Computed values

Ca27RuC26Se9 [No. 156] by B3LYP → calculated band gap 2.53 eV
Zn2AlSbTe2 [No. 9] by G0W0@r2SCAN (with r2SCAN's spin-orbit coupling added) → calculated least direct gap by G0W0 with spin-orbit coupling 2.25 eV, calculated excess of the least direct gap over the band gap by G0W0 with spin-orbit coupling 0.00 eV
RbLiO (rubidium lithium oxide) [No. 64] by HSE06 → calculated band gap 3.72 eV
Ge3Se5 (001) surface [No. 59] by r2SCAN → work function 4.82 eV
Al2Ge3O9 [No. 2] by r2SCAN → bulk modulus 237 GPa
W2Te2SeS [No. 14], start: r²SCAN by GW (G0W0@r2SCAN) → calculated band gap 1.19 eV
Ti3MoN5 (titanium molybdenum nitride) [No. 8] by r2SCAN → shear modulus 167 GPa, Young's modulus 409 GPa
Ca2Mg(CN2)3 [No. 167], V_N defect by the study of a defect in DD-RSH-CAM (with r2SCAN+rVV10's lattice and size correction) → anion vacancy's donor level below the conduction-band bottom, by DD-RSH-CAM 1.57 eV, defect's acceptor level by DD-RSH-CAM, above the valence-band top 5.54 eV, defect's deepest level by DD-RSH-CAM, from the nearer band edge 1.57 eV